First-principles data

compound & case & functional & remark & result \\
\hline
bare monoclinic HfO2(001) & surface O atom (bonded to 2 Hf, and to Hf of the adsorbate; 0.1 Å above the adsorbate-free surface's top heavy atom) beside intact adsorbed HfCl4, coverage 0.95 per nm² & PBEsol ΔSCF on r2SCAN+rVV10 geometries & its lab check passed, but had no case like this; the surface is metastable, as it has a lower form; partly dissociated, with a bond stretched by over 18%; a bond of the surface opens & core-level O 1s binding energy (from the vacuum level of the adsorbate-free surface, calibrated to one measured line) 535.72 eV; core-level O 1s binding-energy shift (relative to the substrate's own line) -0.46 eV \\
O(2×1)/Mo(110) with threefold-hollow adsorption at θ_O = 0.5 & O atom (in C4H10O3P; bonded to H and P; donating an H bond to O) of reacted BuPO3H2 (split into C4H10O3P (on Mo) and H (on O)), θ = 0.55 nm⁻² & RPBE ΔSCF on r2SCAN+rVV10 geometries & its lab check passed, but had no case like this; other products may be lower & core-level O 1s binding energy (from the Fermi level, calibrated to one measured line) 533.34 eV \\